gaseous Hf2Cl8, the dimer of HfCl4, from the crystal with space group P2/c, 2 formula units per primitive cell
functional: rev-vdW-DF2
dipole moment μ: 0.00 D
lowest normal-mode frequency (harmonic): 7 cm^-1

isolated system of one neutral sulfur atom and one neutral strontium atom, lowest state identified, atoms colliding head-on, vs. initial relative kinetic energy
functional: scalar-relativistic ωB97M-V
remark: not checked against measurements
minimum internuclear distance at a collision energy of 1000 eV: 0.530 Å
minimum internuclear distance at a collision energy of 3000 eV: 0.3538 Å

amorphous In-Ga-Zn-O (In:Ga:Zn = 2:1:1), O atom (bonded to 3 Ga; 3.30 Å from the defect) at an O vacancy holding one H (charge -1; as H on metal; the missing O was bonded to 1 Ga and 2 Zn; nearest metals Zn at 1.6 Å, Ga at 1.6 Å, Zn at 2.2 Å, Zn at 2.6 Å and In at 3.3 Å)
functional: DFT-r2SCAN
remark: not checked against measurements; a learned potential made the glass; the structure isn't a minimum in HSE06; it may ionize in a larger cell; metals trap two of the electrons, and in HSE06 such forms are almost never as stable as charge +1; without the cell's charged background, about 0.2 eV higher per unit of positive charge; with the core hole its sign may differ
initial-state O 1s core-level binding energy shift relative to the O average in the defect-free film: 0.29 eV
initial-state chemical shift of the O 1s XPS binding energy from the same atom's defect-free value: -0.10 eV

the reaction CH3C(O)CHCHCHCH* + O* → CH3C(O)CHCHCHC* + OH* on Rh(211)
functional: RPBE//rev-vdW-DF2
activation energy Ea (reference: reactants adsorbed separately): 0.72 eV

Zn(NO2)(H2O)4⁺ (aq), distorted octahedral, singlet, ligand bound by 2 O; ligand, in any protonation state: nitrite
functional: B3LYP-D4/C-PCM with no outer waters
largest harmonic vibrational wave number ν̃: 3820 cm^-1

sapphire (Al2O3), Ir_i defect, charge state -1
functional: DFT-r2SCAN
remark: such values missed their lab check, which had only other elements
initial-state Al 2p core-level binding energy shift relative to the pristine crystal for an atom 1.8 Å from the defect center: -0.89 eV
aluminum 2p initial-state core-level shift (CLS) in binding energy with respect to the pristine crystal, for the one atom with the lower value among 2 inequivalent types 2.1 Å from the center of the defect: -0.80 eV
initial-state Al 2p core-level binding energy shift relative to the pristine crystal for an atom 2.1 Å from the defect center (higher value of 2 inequivalent site types at that distance): -0.14 eV
initial-state Al 2p core-level binding energy shift relative to the pristine crystal for an atom 2.5 Å from the defect center: -0.98 eV
initial-state Al 2p core-level binding energy shift relative to the pristine crystal for an atom 2.9 Å from the defect center: 0.12 eV
initial-state Al 2p core-level binding energy shift relative to the pristine crystal for an atom 3.6 Å from the defect center: -0.40 eV

an isolated pair of neutral Al and Y atoms, lowest electronic state found, classical scattering by the repulsive part of the potential, by centre-of-mass energy
functional: scalar-relativistic ωB97M-V
remark: not checked against measurements
MTCS at 100 eV: 3.90 Å²
MTCS at 300 eV: 2.17 Å²
MTCS at 1000 eV: 1.03 Å²
MTCS at 3000 eV: 0.481 Å²

isolated system of one neutral argon atom and one neutral potassium atom, lowest electronic state found, relative to the separated-atom limit
functional: scalar-relativistic CCSD(T)
remark: not checked against measurements
interaction energy at a separation of 0.45 Å: 1072.8 eV
interaction energy at a separation of 0.5 Å: 813.7 eV
interaction energy at a separation of 0.6 Å: 502.5 eV
interaction energy at a separation of 0.7 Å: 332.2 eV
interaction energy at a separation of 0.8 Å: 219.5 eV
interaction energy at a separation of 0.9 Å: 144.0 eV

H interstitial in amorphous In-Zn-O (In:Zn = 2:1), -1 charge state, H–Zn and H–In bond lengths 1.64 and 2.00 Å, shortest H···O distance 2.62 Å
functional: DFT-r2SCAN
remark: a learned potential made the glass; this method's wavenumbers just missed their lab check
highest hydrogen mode frequency, harmonic: 1567 cm^-1
Bader charge of H: -0.46 e

wurtzite-type Al0.75Sc0.25N with gallium substituted on 8.33% of the cation sites, (0001) film, +2% biaxial strain, one Al32Sc12Ga4N48 SQS
functional: DFT-r2SCAN
remark: the same calculation in HSE06 missed its lab check
calculated energy gap (counting any defect levels): 3.56 eV

tetragonal Ti2N (space group P4_2/mnm), O diffusing interstitially, parallel to [001] (fastest direction), O2 pressure of 1 bar, dilute-solution approximation, ignoring compound precipitation
functional: r2SCAN+rVV10 + harmonic transition-state theory on rescaled r2SCAN geometries and vibrations
remark: not checked against measurements; one saddle of the network is mostly a move of host atoms, with an assumed prefactor; beyond the dilute limit, so only a formal value
log10 permeability in atoms/(m·s) at 100 °C: 70.3
log10 permeability in atoms/(m·s) at 400 °C: 46.7
log10 permeability in atoms/(m·s) at 800 °C: 35.9

perovskite-type SrTiO3, (001) film at +3% biaxial strain, space group Ima2, pseudocubic axes a ≤ b
functional: DFT-PBEsol
remark: not checked against measurements; omits the quantum motion that keeps real SrTiO3 non-polar
mean Ti polar displacement ⟨ua⟩: 0.150 Å
avg. Ti polar shift ∥ b: 0.150 Å
average polar displacement of Ti along c: 0.000 Å

cubic ZrB12 (space group Fm-3m), after r2SCAN structural relaxation
functional: LAK
ρ₀λ figure of merit in the constant-mean-free-path approximation: 13.2 ×10⁻¹⁶ Ω m²

tetragonal Al3Zr (space group I4/mmm), Zr randomly substituted for Al, D0₂₃-type, 2.9 in every 100 lattice sites, corresponding to 4% of the aluminum sites, no phonons, directionally averaged
functional: r2SCAN + Kubo-Greenwood on PBEsol geometries
remark: not checked against measurements
residual resistivity ρ0: 96.5 micro-ohm cm
specific residual resistivity of the defects ρ0/c: 33 μΩ cm per % of sites

amorphous Si3N4 film surface with NH2 and NH site densities of 4.3 and 4.3 nm⁻², respectively, reaction [C7H5O2]* + Ru(tmm)(CO)3 → [C7H5O2]Ru(tmm)(CO)2* + CO (Ru(tmm)(CO)3 = tricarbonyl(trimethylenemethane)ruthenium) at a full inhibitor layer of benzoic acid (bound by PhCOOH + NH2* → C7H5O2* + NH3; 4.3 per nm²), less one molecule per cell,, surface cell area 1.16 nm²
functional: r2SCAN+rVV10
remark: not checked against measurements; its edge-sharing tetrahedra may be unusually reactive; one patch of a glass that a learned potential made; the slab has a lower form
transition-state energy referenced to the reactants at infinite separation: 1.34 eV
activation energy from the adsorbed state: 1.92 eV
energy change of reaction from isolated reactants to adsorbed products: 1.22 eV
reaction energy to the fully separated products, referenced to the separated reactants: 1.23 eV

a-InGaZnO4 at a low density of 5.24 g/cm³, O atom (bonded to 1 In and 2 Zn; to 1 In and 3 Zn without the defect; 3.91 Å from the defect) at interstitial H (charge +1; as a hydroxyl; nearest metals Zn at 2.4 Å, Zn at 2.4 Å, In at 2.7 Å, In at 2.7 Å and In at 2.7 Å)
functional: DFT-r2SCAN
remark: not checked against measurements; a learned potential made the glass; without the cell's charged background, about 0.2 eV higher per unit of positive charge; with the core hole its sign may differ
initial-state O 1s core-level binding energy shift relative to the O average in the defect-free film: -0.62 eV
initial-state chemical shift of the O 1s XPS binding energy from the same atom's defect-free value: -0.52 eV

hydroxylated monoclinic HfO2(-111), with 2.3 terminal OH and 2.3 bridging OH per nm², band of the bend of CH bonded to two C (the 4th highest in wavenumber of 9 such; 2 modes per cell) at the reacting site after the step OH* + aniline → NHPh* + H2O, 1.3 nm² cell
functional: DFT-PBEsol
remark: not checked against measurements; the product may have lower forms
per-cell infrared absorption intensity for light polarized normal to the surface: 2.0 km/mol

gas-phase electron-impact dissociative ionization e + NBr2 → NBr⁺ + Br + 2e
functional: r2SCAN-D4//ωB97X-D3(BJ)
remark: not checked against measurements
thermodynamic threshold energy at 0 K: 12.26 eV

isolated system of one neutral manganese atom and one neutral strontium atom, lowest electronic state found, interaction energy divided by the bare nuclear Coulomb repulsion
functional: scalar-relativistic r2SCAN
remark: not checked against measurements
screening function at r = 1.2 Å: 0.00392
screening function at r = 1.3 Å: 0.00271
screening function at r = 1.4 Å: 0.00188
screening function at r = 1.5 Å: 0.00132
screening function at r = 1.6 Å: 0.000925
screening function at r = 1.8 Å: 0.000463

bond scission in CHCHCC* to give CHCHC* and C* on a β-Mo2N(001) slab terminated by Mo and N atoms
functional: RPBE//rev-vdW-DF2
remark: not checked against measurements
ΔrE for separately adsorbed species: -0.31 eV

CH2CHCHO adsorbate on Cu(111)
functional: r2SCAN+rVV10//rev-vdW-DF2
remark: the same calculation in rev-vdW-DF2 missed its lab check
energy of adsorption (negative = exothermic): -1.31 eV
formation energy referenced to gas-phase CH4, H2O and H2: 3.85 eV

cubic PtAl2 (space group Fm-3m), V_Pt defect
functional: RPBE + dilute-defect thermodynamics with r2SCAN vibrations
remark: the same calculation in r2SCAN missed its lab check on diffusion in compounds
log10 of the equilibrium defect concentration per lattice site at 400 °C in the stoichiometric crystal: -12.3
log10 of the equilibrium defect concentration per lattice site at 400 °C with 0.2 at.% excess Al: -7.8
log10 of the equilibrium defect concentration per lattice site at 400 °C with 0.2 at.% excess Pt: -15.0

HfZrO4 (space group Pc), Mg on Hf's site, polar orthorhombic phase, Hf and Zr in alternate (001) planes, charge -2
functional: DFT-r2SCAN
remark: such values missed their lab check
average initial-state O 1s core-level shift (CLS, binding-energy scale) from pristine bulk for 2 atoms in the shell 2.1 Å from the defect center, lower in value of the shell's 2 environments: -0.72 eV
initial-state O 1s core-level binding energy shift relative to the pristine crystal for an atom 2.1 Å from the defect center (higher value of 2 inequivalent site types at that distance): -0.66 eV
ΔEB(O 1s) relative to the perfect crystal (initial state, mean of 2 atoms 2.2 Å from the defect centre): -0.63 eV
initial-state O 1s core-level binding energy shift relative to the pristine crystal for an atom 2.3 Å from the defect center: -0.78 eV
initial-state O 1s core-level binding energy shift relative to the pristine crystal for an atom 2.5 Å from the defect center: -0.66 eV
initial-state O 1s core-level binding energy shift relative to the pristine crystal for an atom 3.2 Å from the defect center: -0.27 eV

adsorbed layer of C atoms on Al-terminated theta-CuAl2(001), supercell area of 1.46 nm²
functional: rev-vdW-DF2
remark: the surface itself rearranges
work function for an areal density of 8.2 adsorbates per nm²: 4.10 eV
mean Bader charge per adsorbate at 8.2 per nm²: -2.66 e
work function for an areal density of 10.9 adsorbates per nm²: 4.33 eV
mean Bader charge per adsorbate at 10.9 per nm²: -2.53 e